Simulation summary

YAl(BO<sub>3</sub>)<sub>2</sub> (space group Ibam, orthorhombic) | r²SCAN+rVV10 | energy of formation: -3.15 eV/atom
Pd<sub>6</sub>BiSe<sub>2</sub> (space group I4mm, tetragonal) | r2SCAN meta-GGA | net moment: 0.00 μB/atom
Co2In2ZrTeO10 (space group P21) | r²SCAN+U+rVV10 | volume: 11.6 Å³/atom
LiCaAs (space group P-62m, hexagonal) | r2SCAN meta-GGA | energy of formation: -1.23 eV/atom
CoSbF6 (space group P1) | r²SCAN+U+rVV10 | density: 4.73 g/cm³
Cu<sub>2</sub>PdGeO<sub>5</sub> (space group P-1, triclinic) | r2SCAN meta-GGA | energy of formation: -1.06 eV/atom
Ca<sub>4</sub>Y<sub>4</sub>Mn<sub>2</sub>Fe<sub>2</sub>GaZr<sub>3</sub>O<sub>24</sub> (space group Cc, monoclinic) | r2SCAN meta-GGA | net moment: 0.00 μB/atom
V3CoNi2Si3 (space group Pnma) | r2SCAN meta-GGA | energy of formation: -0.59 eV/atom
Fe<sub>3</sub>RhO<sub>6</sub> (space group Ia-3, cubic) | r²SCAN+U | density: 5.78 g/cm³ | energy above competing phases: 18 meV/atom
Nb3N2 (space group P6322) | r2SCAN meta-GGA | volume: 12.4 Å³/atom
LaCoGa<sub>6</sub> (space group P4/mmm, tetragonal), double counting: fixed, bands: r2scan, kelvin: 600 | r²SCAN+DMFT at 600 K with a fixed double counting | magnetic ions' share of the states at the poorer edge of the gap by DMFT, taken as 0 if there is no gap or a wide band sets it: 0.00 %
Ni<sub>3</sub>Si<sub>4</sub>O<sub>12</sub> (space group P-1, triclinic) | r²SCAN+U+rVV10 | net moment: 0.00 μB/atom
nickel ferrite (NiFe<sub>2</sub>O<sub>4</sub>) (space group I2<sub>1</sub>2<sub>1</sub>2<sub>1</sub>, orthorhombic) | r²SCAN+U | energy above competing phases: 20 meV/atom
Fe<sub>2</sub>IrBe (space group P4/nmm, tetragonal) | r2SCAN meta-GGA | net moment: 1.42 μB/atom
In<sub>8</sub>GeTe<sub>14</sub> (space group P222<sub>1</sub>, orthorhombic) | r²SCAN+rVV10 | net moment: 0.00 μB/atom
RuPoBr<sub>6</sub> (space group R-3m, rhombohedral) | r²SCAN+rVV10 | energy of formation: -0.35 eV/atom
Al<sub>3</sub>C (space group R-3m, rhombohedral), spin polarization neglected | r2SCAN meta-GGA | energy of formation: 0.14 eV/atom
CoSn<sub>2</sub>Bi<sub>3</sub> (space group P4bm, tetragonal), spin polarization neglected | r²SCAN+rVV10 | volume: 26.0 Å³/atom
RhZrSbSe5 (space group C2/m) | r²SCAN+rVV10 | density: 6.15 g/cm³ | energy above competing phases: 70 meV/atom | cohesive energy: 4.33 eV/atom
FeIr<sub>3</sub> (space group P6<sub>3</sub>/mmc, hexagonal), (10-12) surface plane | r2SCAN meta-GGA | work function: 4.98 eV
NiFe<sub>2</sub>SiO<sub>6</sub> (space group Cmcm, orthorhombic) | r²SCAN+U | largest atomic moment: 4.02 μB | magnetisation: 0.00 T | lead of parallel spins over the best other order: -108.2 meV per magnetic atom
Co<sub>3</sub>Pd<sub>4</sub> (space group I4/mmm, tetragonal) | r2SCAN meta-GGA | energy of formation: 0.01 eV/atom
Rh<sub>2</sub>CCl<sub>2</sub> (space group P-3m1, trigonal) | r2SCAN meta-GGA | energy of formation: -0.08 eV/atom
NiPd<sub>3</sub> (space group P6<sub>3</sub>/mmc, hexagonal) | DFT (PBEsol) | energy of formation: 0.06 eV/atom
Ni<sub>2</sub>CuC<sub>2</sub> (space group P-3m1, trigonal) | r2SCAN meta-GGA | density: 7.24 g/cm³ | energy above competing phases: 704 meV/atom | cohesive energy: 4.98 eV/atom | states at Fermi level: 0.55 per eV per atom
SrVO<sub>3</sub>F (space group P2<sub>1</sub>/c, monoclinic) | r2SCAN meta-GGA | density: 4.02 g/cm³ | cohesive energy: 5.79 eV/atom
Sr<sub>2</sub>ZnCoO<sub>4</sub> (space group P3<sub>1</sub>21, trigonal) | r²SCAN+U | density: 4.95 g/cm³ | energy above competing phases: 37 meV/atom
Ra<sub>2</sub>Ni<sub>2</sub>O<sub>5</sub> (space group R32, rhombohedral) | r²SCAN+U | largest atomic moment: 1.81 μB | magnetisation: 0.00 T | lead of parallel spins over the best other order: -94.4 meV per magnetic atom
Li2LaV2O6 (space group P4/mmm), double counting: following, bands: pbesol, kelvin: 600 | PBEsol+DMFT at 600 K, paramagnetic | paramagnet's gap by DMFT: 0.0 eV | mass enhancement by DMFT: 2.47 | electronic heat capacity coefficient γ by DMFT, per formula unit: 30.8 mJ/(mol K²) | paramagnet's largest lasting local moment along one axis by DMFT: 0.95 μB | largest instantaneous local moment along one axis by DMFT: 1.76 μB
MgSc<sub>2</sub>TaS<sub>6</sub> (space group Pm, monoclinic) | r²SCAN+rVV10 | energy of formation: -1.70 eV/atom
GeV<sub>2</sub>O<sub>4</sub> (space group Fd-3m, cubic) | r2SCAN meta-GGA | net moment: 0.00 μB/atom
Ca<sub>3</sub>Ti<sub>3</sub>Cu<sub>4</sub> (space group P4/mmm, tetragonal) | r2SCAN meta-GGA | calculated band gap: 0.00 eV